1. La$_{2}$Ir$_{3}$PdSi$_{4}$ (space group P-4m2), $\mathrm{Vac_{Si}}^{0}$ center (site 1 of 3), 30 atoms per supercell: DFT (r2SCAN) density of states N(E) averaged over approximately E$_{F}$ ± 0.4 eV 0.621 states/eV per atom